Within r2SCAN+rVV10, the reaction AlMe3 → AlMe2* + Me* (dissociative adsorption) on bare siloxane-terminated α-quartz SiO₂(0001) (A_cell = 1.44 nm²) (remark: another bond may react more easily; may be largely strain; charges from the smooth valence density) is found to have a q_Bader of the atoms that came from the gas, with the products adsorbed of 0.25 e.
Within r2SCAN+rVV10, the etch step (*N)2(*NH)SiF + COF2(g) → (*N)2SiF2 + *NH(COF) (COF2 breaking the Si-N back bond (to *NH)) on β-Si₃N₄(0001) slab covered with 6.0 F/nm² and 6.0 NH/nm² (A_cell = 1.50 nm²) (remark: charges from the smooth valence density) is found to have a sum of the Bader charges of the atoms from the gas phase at the TS of -0.42 e and a Σq_Bader (gas-derived atoms, products adsorbed) of -0.50 e.